Calculated properties

1. an O vacancy near the interface of amorphous Al2O3 on ZnO(11-20), 2.3 Å into the ZnO from interface 1, total charge +2, reaction: H in the O vacancy + H on a nearby anion → the vacancy + H2: HISS (remark: one path at one site in one model; the end was held apart, and is no minimum; the H2 is bound to the site; not checked against measurements) ΔE = E_final − E_initial 1.25 eV
2. a regular Si-O bond near the interface of SiO2 on Si0.75Ge0.25(001) strained to Si, 0.8 Å into the amorphous SiO2 from interface 1, total charge 0, reaction: among the atoms of Si-O + HCl, a step that breaks Cl-H and forms Si-Cl and O-H: r2SCAN+rVV10 (remark: one path at one site in one model; not checked against measurements) ΔE = E_final − E_initial 1.22 eV
3. a Ge dangling bond (backed by three Ge) near the interface of GeO2 on Ge(001), 1.5 Å into the Ge from interface 2, total charge 0, reaction: Ge-H + H′2 → Ge-H′ + HH′: HISS (remark: one path at one site in one model; not checked against measurements) ΔE = E_final − E_initial 0.01 eV
4. a regular Al-O bond near the interface of Al2O3 on In-terminated InAs(001), 2.4 Å into the amorphous Al2O3 from interface 1, the upper cation-terminated (001) face of InAs against Al2O3, total charge 0, reaction: among the atoms of Al-O + H2, a step that breaks O-Al, O-Al, Al-O, Al-O, Al-O, Al-O and H-H and forms In-H, Al-O, Al-O, O-Al and O-H: HISS (remark: one path at one site in one model; an end point may not be fully relaxed; not checked against measurements) ΔE = E_final − E_initial 0.14 eV
5. vacant O site near the interface of La-doped HfO2/SiO2 on Si(001), 1.8 Å into the amorphous HfO2 from interface 2, the first interface of SiO2 with HfO2, total charge 0, reaction: among the atoms of the O vacancy + H2, a step that breaks La-H, Hf-H and Hf-H and forms La-H, Hf-H and Hf-H: HISS (remark: one path at one site in one model; not checked against measurements) ΔE = E_final − E_initial 0.00 eV
6. an O vacancy near the interface of SiO2 on the polar faces of 4H-SiC, 1.2 Å into the amorphous SiO2 from interface 2, the C face, (000-1), of 4H-SiC against SiO2, total charge 0, reaction: among the atoms of Si-Si + H2, a step that breaks H-H and forms Si-H and Si-H: r2SCAN meta-GGA (remark: one path at one site in one model; not checked against measurements) ΔE = E_final − E_initial -2.01 eV